With DFT (r2SCAN), we obtain for cubic TaAlCo$_4$ in F-43m, no. 216 a volume per atom of 11.8 Å^3/atom.
Calculations on tetragonal NbNi(110) in P4/mmm, no. 123 (3.8 Å thick layer) with hybrid DFT (HSE06) yield a calculated band-gap energy of 0.00 eV.
With r²SCAN+D4, we obtain for Ag9In4 in P-43m a near-Fermi-level density of states (DOS, window half-width ≈ 0.4 eV) of 0.211 states/eV per atom.
Calculations on beta-ZrSi in Cmcm, no. 63 with BLYP (remark: doubtful: it includes the strain energy of another functional's geometry) yield a heat of formation of -0.70 eV/atom. In the lab, ZrSi (FeB type, Pnma) shows a formation enthalpy of -37 kcal/mol (298 K).